Calculated properties

Formula; Space group; Case; Functional; Remark; Result
gas-phase H-loss channel [TaH3]⁺ → [TaH2]⁺ + H; -; -; ωB97M-V//ωB97X-D3(BJ); not checked against measurements; dissociation energy at 0 K 2.81 eV
dissociative electron attachment to gas-phase CoOCl yielding Cl⁻ and CoO; -; -; PBE0-D3(BJ)//ωB97X-D3(BJ); not checked against measurements; thermochemical threshold energy at 0 K 0.61 eV
wurtzite-structure GaN alloyed with Sc at 25% cation-site occupancy, Sc atoms filling entire columns along c; -; σ = 0, Ga36Sc12N48 supercell, monodomain; HSE06 hybrid DFT; the same calculation in r2SCAN+rVV10 missed its lab check; "piezoelectric constant d33 7.0 pm/V; piezoelectric constant d31 -2.9 pm/V; piezoelectric constant d15 -3.1 pm/V; piezoelectric constant d33,f of a clamped film (along c) 4.69 pm/V"
otherwise hydrogen-terminated Si(001) 2x1 surface; -; reaction H2O(g) → OH* + H* (dissociative adsorption) at the two atoms of one dimer (bare Si and bare Si), lateral cell area of 2.36 nm²; transition-state theory on r²SCAN+rVV10; this method missed its lab check on barriers; "log10 of the rate of crossing the barrier in s⁻¹ (from the gas at 1 Torr, per free site, 1000 °C) 4.8; log10 of the rate constant of crossing the barrier in s⁻¹ (from the adsorbed state, 400 °C) 11.9; log10 of the rate constant of crossing the barrier in s⁻¹ (from the adsorbed state, 600 °C) 12.0; log10 of the rate constant of crossing the barrier in s⁻¹ (from the adsorbed state, 800 °C) 12.1; log10 of the rate constant of crossing the barrier in s⁻¹ (from the adsorbed state, 1000 °C) 12.2"
am-InGaZnO4; -; "O atom (of a hydroxyl; neighbours Ga at 1.96 Å (which has 4 O), Zn at 2.16 Å (4 O), Ga at 2.17 Å (5 O); H at 0.984 Å; 0.98 Å from the defect) at interstitial H (charge -1; as a hydroxyl; nearest metals Zn at 2.3 Å, Ga at 2.3 Å, Ga at 2.5 Å, Ga at 2.6 Å and Zn at 2.9 Å)"; r2SCAN meta-GGA; "such values missed their lab check; a learned potential made the glass; it may ionize in a larger cell; metals trap two of the electrons, and in HSE06 such forms are almost never as stable as charge +1; the sign means little, as η is near 1"; "quadrupole coupling C_Q of ¹⁷O -4.19 MHz; field-gradient asymmetry η 0.87"
alpha-GeSe; Pnma; interstitial Cu; HSE06 hybrid DFT; -; "distance from the Cu atom to its nearest neighbour, Ge (charge +1) 2.34 Å; distance from the Cu atom to its nearest neighbour, Ge (charge -1) 2.36 Å"
surface reaction BO(ads) → B(ads) + O(ads) on Al-terminated Al3Ta(110); -; -; r²SCAN+rVV10//rev-vdW-DF2; not checked against measurements; reaction energy (each species adsorbed separately) 0.79 eV
clean (010)-oriented α-MoO3 slab; -; ligand transfer O* + BF3 → O-BF2* + F*, which hands F to a top Mo atom (originally bonded to 6 O), A = 1.29 nm² per surface cell; rev-vdW-DF2//r²SCAN+rVV10; "not checked against measurements; the slab may be too thin"; adsorption energy before reaction (negative if bound) -0.17 eV